{"formula": "the fourth transition state in the aqueous oxidation of the Al-As bond of AlCl2(H2O)-AsH2 (a cluster model of AlAs) by H2O2", "case": "3 further explicit waters, etchant at 1 mol/L, multistep oxidation; at this point: As-O forms, Al-As breaks and O-O breaks", "xc": "B3LYP-D4/C-PCM", "distance between the central Al and the leaving As [Å]": 2.981, "imaginary frequency magnitude [cm⁻¹]": 524}
{"formula": "AlAs model cluster Al(OH)₂(H₂O)-AsH₂ at the second intermediate of its aluminum–arsenic bond cleavage by H₃PO₄ in aqueous medium", "case": "3 further explicit waters, etchant at 1 mol/L, a path on which the metal first binds the new group; at this point: with the bond whole and a new group other than water on the metal", "xc": "B3LYP-D4/C-PCM", "distance between the central Al and the leaving As [Å]": 2.553}
{"formula": "second activated complex formed as HCl splits the aluminum–arsenic bond of AlCl₂(H₂O)-AsH₂ (a cluster mimicking AlAs) in aqueous solution", "case": "3 further explicit waters, etchant at 1 mol/L, its parts already together, a path on which the metal first binds the new group; at this point: Al-Cl forms", "xc": "B3LYP-D4/C-PCM", "distance between the central Al and the leaving As [Å]": 2.623, "imaginary frequency magnitude [cm⁻¹]": 71, "Al···Cl distance for the bond being formed [Å]": 3.113, "angle θ between the incipient bond and the bond to the leaving group (LG) [°]": 78}
{"formula": "TS3 for Al–As cleavage by HCl in the AlAs cluster model AlCl₂(H₂O)-AsH₂ in aqueous solution", "case": "3 further explicit waters, etchant at 1 mol/L, its parts already together, a path on which the metal first binds the new group; at this point: Al-As breaks", "xc": "B3LYP-D4/C-PCM", "remark": "the vibrations don't confirm a saddle", "distance between the central Al and the leaving As [Å]": 3.592, "imaginary frequency magnitude [cm⁻¹]": 24}